Calculated properties

According to ωB97M-V//r²SCAN+rVV10, tetrakis(dimethylamido)hafnium adsorbed on a full inhibitor layer of octylphosphonic acid (bound by OctPO3H2 + OH* → PC8H18O3* + H2O; 4.1 per nm²) on amorphous SiO2 with 4.1 OH/nm² (1.45 nm² periodic slab model) (remark: not checked against measurements; one patch of a glass that a learned potential made; the slab has a lower form) has a molecular adsorption energy (negative if bound) of -0.96 eV.

According to rev-vdW-DF2//r²SCAN+rVV10, HfCl4 adsorbed on a full inhibitor layer of (3-aminopropyl)triethoxysilane (bound by APTES → SiC7H18NO2* + C2H5O*; 1.3 per nm²), less one molecule per cell, on clean tungsten (110) surface (1.48 nm² periodic slab model) (remark: not checked against measurements) has a molecular adsorption energy (negative if bound) of -2.94 eV.

At the rev-vdW-DF2//r²SCAN+rVV10 level, MoO2Cl2 adsorbed on a full inhibitor layer of hexafluoroacetylacetone (enol) (bound by Hhfac → C5HO2F6* + ½ H2; 2.8 per nm²), less one molecule per cell, on clean TiN(100) surface (1.78 nm² periodic slab model) (remark: not checked against measurements; its electronic state is in doubt) shows a molecular adsorption energy (negative if bound) of -2.25 eV.

According to r²SCAN+rVV10, H2 adsorbed on Ru(cymene)(chd)-dosed a-HfO2, 6.7 OH/nm², i.e. O-H* + Ru(cymene)(chd) → O-Ru(cymene)(chd·H)* (1.19 nm² periodic slab model) (remark: not checked against measurements; one patch of a glass that a learned potential made) has a molecular adsorption energy (negative if bound) of -0.13 eV.